Computed values

bare Cu(111), HfCl4 adsorbed on a full inhibitor layer of acetic acid (bound by AcOH → C2H3O2* + ½ H2; 6.7 per nm²), 1.48 nm² cell / transition-state theory on r²SCAN+rVV10 (remark: not checked against measurements; the inhibitors move aside, over an unknown barrier; with estimated vibrations) / log10 of the pre-exponential factor for molecular desorption in s⁻¹ at 250 °C 16.8 / 250 °C rate constant for desorption as the intact molecule, as log10(k/s⁻¹) 7.3 / 350 °C rate constant for desorption as the intact molecule, as log10(k/s⁻¹) 8.8
amorphous Ta2O5 with 4.7 OH per nm², MoCl5 adsorbed on a full inhibitor layer of butylphosphonic acid (bound by BuPO3H2 + OH* → PC4H10O3* + H2O; 4.7 per nm²), less one molecule per cell,, 1.27 nm² cell / transition-state theory on r²SCAN+rVV10 (remark: not checked against measurements; one patch of a glass that a learned potential made; the reference layer relaxed to a lower form; the slab has a lower form; with estimated vibrations) / log10 of the pre-exponential factor for molecular desorption in s⁻¹ at 400 °C 17.4
clean (100)-oriented TiN surface, MoCl5 adsorbed on a full inhibitor layer of butylsilane (bound by SiH3(nBu) → SiC4H11* + ½ H2; 5.6 per nm²), in-plane cell area 1.78 nm² / transition-state theory on r²SCAN+rVV10 (remark: not checked against measurements; with estimated vibrations) / log10 of the pre-exponential factor for molecular desorption in s⁻¹ at 400 °C 16.8
bare W(110), bis(acetylacetonato)dioxomolybdenum adsorbed on a full inhibitor layer of bis(dimethylamino)dimethylsilane (bound by SiMe2(NMe2)2 → SiC4H12N* + C2H6N*; 1.3 per nm²), 1.48 nm² cell / transition-state theory on r²SCAN+rVV10 (remark: not checked against measurements; the inhibitors move aside, over an unknown barrier; with estimated vibrations) / log10 of the pre-exponential factor for molecular desorption in s⁻¹ at 250 °C 22.9